Calculated properties

2×1-reconstructed clean Si(001), reaction AsH3(g) → AsH2* + H* (dissociative adsorption) at the two atoms of one dimer (bare Si and bare Si), surface supercell of 2.36 nm²
functional: transition-state theory on r²SCAN+rVV10
remark: this method missed its lab check on barriers
log10 of the reaction rate per free site in s⁻¹ from the gas at 1 Torr and 800 °C: 4.3
log10 of the reaction rate per free site in s⁻¹ from the gas at 1 Torr and 1000 °C: 4.1
log₁₀ of the first-order rate constant for reaction from the adsorbed state, in s⁻¹, at 400 °C: 8.8
log₁₀ of the first-order rate constant for reaction from the adsorbed state, in s⁻¹, at 600 °C: 9.7
log₁₀ of the first-order rate constant for reaction from the adsorbed state, in s⁻¹, at 800 °C: 10.3
log₁₀ of the first-order rate constant for reaction from the adsorbed state, in s⁻¹, at 1000 °C: 10.7

clean GaN(0001) with a 2×2 Ga-adatom reconstruction, reaction N2H4(g) → NH2* + NH2* (dissociative adsorption; NH2 goes to the Ga rest atom and NH2 to the Ga adatom) at an adatom and the nearest rest atom (bare Ga and bare Ga), surface supercell of 1.05 nm²
functional: transition-state theory on rev-vdW-DF2//r²SCAN+rVV10
remark: r2SCAN+rVV10 missed its lab check on barriers
log10 of the reaction rate per free site in s⁻¹ from the gas at 1 Torr and 700 °C: 4.6
log10 of the reaction rate per free site in s⁻¹ from the gas at 1 Torr and 900 °C: 4.2
log10 of the reaction rate per free site in s⁻¹ from the gas at 1 Torr and 1100 °C: 4.0
log₁₀ of the first-order rate constant for reaction from the adsorbed state, in s⁻¹, at 700 °C: 8.2
log₁₀ of the first-order rate constant for reaction from the adsorbed state, in s⁻¹, at 900 °C: 9.1
log₁₀ of the first-order rate constant for reaction from the adsorbed state, in s⁻¹, at 1100 °C: 9.8

InP (001) (clean, 2x4 mixed-dimer reconstruction), reaction H2S(g) → SH* + H* (dissociative adsorption; SH goes to the In atom and H to the P atom) at the two atoms of one dimer (bare In and bare P), surface supercell of 2.77 nm²
functional: transition-state theory on r²SCAN+rVV10
remark: this method missed its lab check on barriers
log10 of the reaction rate per free site in s⁻¹ from the gas at 1 Torr and 400 °C: 4.4
log10 of the reaction rate per free site in s⁻¹ from the gas at 1 Torr and 550 °C: 4.1
log10 of the reaction rate per free site in s⁻¹ from the gas at 1 Torr and 700 °C: 4.0
log₁₀ of the first-order rate constant for reaction from the adsorbed state, in s⁻¹, at 400 °C: 10.0
log₁₀ of the first-order rate constant for reaction from the adsorbed state, in s⁻¹, at 550 °C: 10.3
log₁₀ of the first-order rate constant for reaction from the adsorbed state, in s⁻¹, at 700 °C: 10.5

chlorinated monoclinic HfO2(-111), with 9.2 Cl per nm², ligand transfer Cl* + Al(CH3)3 → CH3* + AlCl(CH3)2, which hands CH3 to a top Hf atom (originally bonded to 4 O and 3 Cl), 1.31 nm² cell
functional: transition-state theory on RPBE//r²SCAN+rVV10
remark: r2SCAN+rVV10 missed its lab check on barriers; a lower path may exist; includes the strain of a crowded layer
log10 of the reaction rate per free site (s⁻¹) from the gas at 1 Torr and 150 °C: -22.1
log10 of the reaction rate per free site (s⁻¹) from the gas at 1 Torr and 250 °C: -18.1
log10 of the reaction rate per free site (s⁻¹) from the gas at 1 Torr and 350 °C: -15.4

otherwise H-covered Si0.5Ge0.5(001)-2×1, strained to the lattice of Si (−2.0%), reaction Si2H6(g) → SiH3* + SiH3* (dissociative adsorption) at the two atoms of one dimer (bare Ge and bare Ge), 2.36 nm² cell
functional: transition-state theory on RPBE//r²SCAN+rVV10
remark: r2SCAN+rVV10 missed its lab check on barriers; one random arrangement of the alloy
log10 of the reaction rate per free site in s⁻¹ from the gas at 1 Torr and 400 °C: -6.4
log10 of the reaction rate per free site in s⁻¹ from the gas at 1 Torr and 600 °C: -4.5
log10 of the reaction rate per free site in s⁻¹ from the gas at 1 Torr and 800 °C: -3.3
log10 of the reaction rate per free site in s⁻¹ from the gas at 1 Torr and 1000 °C: -2.5

H-covered GaP(001)-2×2, reaction InCH3(g) + H* → InH(CH3)* (insertion in a surface bond) at a surface P atom, one hydrogen atom per dimer, 1.18 nm² surface cell
functional: transition-state theory on rev-vdW-DF2//r²SCAN+rVV10
remark: not checked against measurements
log10 of the reaction rate per free site in s⁻¹ from the gas at 1 Torr and 400 °C: 2.5
log10 of the reaction rate per free site in s⁻¹ from the gas at 1 Torr and 550 °C: 2.6
log10 of the reaction rate per free site in s⁻¹ from the gas at 1 Torr and 700 °C: 2.7
log₁₀ of the first-order rate constant for reaction from the adsorbed state, in s⁻¹, at 400 °C: 9.5
log₁₀ of the first-order rate constant for reaction from the adsorbed state, in s⁻¹, at 550 °C: 10.2
log₁₀ of the first-order rate constant for reaction from the adsorbed state, in s⁻¹, at 700 °C: 10.6

clean (110) facet of rutile-structured SnO₂, ligand transfer O* + SO2Cl2 → O-SO2Cl* + Cl*, which hands Cl to a top Sn atom (originally bonded to 5 O), cell area 1.29 nm²
functional: transition-state theory on rev-vdW-DF2//r²SCAN+rVV10
remark: not checked against measurements; a higher saddle may lie on the way; sensitive to the slab's thickness; the barrier may be largely the molecule's release from another site
log10 of the reaction rate per free site (s⁻¹) from the gas at 1 Torr and 150 °C: -1.2
log10 of the reaction rate per free site (s⁻¹) from the gas at 1 Torr and 250 °C: -0.8
log10 of the reaction rate per free site (s⁻¹) from the gas at 1 Torr and 350 °C: -0.5
log10 of the first-order rate constant in s⁻¹ for reaction of the adsorbed reactant at 150 °C: 1.2
log10 of the first-order rate constant in s⁻¹ for reaction of the adsorbed reactant at 250 °C: 3.4
log10 of the first-order rate constant in s⁻¹ for reaction of the adsorbed reactant at 350 °C: 4.9

Cl-terminated Ge(100)-(2×1) (one Cl per dimer atom), etch step (*Ge)2(*GeCl)GeCl + H2O(g) → (*Ge)2(*GeCl)Ge(OH) + HCl(g) (H2O replacing Cl), in-plane cell area of 1.28 nm²
functional: transition-state theory on HSE06-D3(BJ)//r²SCAN+rVV10 with a ωB97M-V cluster correction
remark: r2SCAN+rVV10 missed its lab check on barriers; the products lie above the transition state
log10 of the reaction rate per free site in s⁻¹ from the gas phase at 1 Torr and 25 °C: -5.0
log10 of the reaction rate per free site in s⁻¹ from the gas phase at 1 Torr and 250 °C: -2.1
log10 of the reaction rate per free site in s⁻¹ from the gas phase at 1 Torr and 600 °C: -0.5
base-10 logarithm of the first-order rate constant in s⁻¹ for reaction of the adsorbed reactant at 25 °C: -2.8
base-10 logarithm of the first-order rate constant in s⁻¹ for reaction of the adsorbed reactant at 250 °C: 3.5
base-10 logarithm of the first-order rate constant in s⁻¹ for reaction of the adsorbed reactant at 600 °C: 6.8